cadmium diphosphate [P-1]; r2SCAN+rVV10, without spin-orbit coupling, over all directions; electron band mass: 0.43 m_e
delafossite copper tantalum nitride; r2SCAN+rVV10, without spin-orbit coupling, over all directions; electron band mass: 0.40 m_e
O7 Pr3 Sb1 [Cmcm]; HSE06 with spin-orbit coupling where it matters, over all directions (remark: without spin-orbit coupling); electron band mass: 0.53 m_e
O6 Sn3 W1 [R-3], carriers: electrons; HSE06 with spin-orbit coupling where it matters, over all directions; electron band mass: 0.89 m_e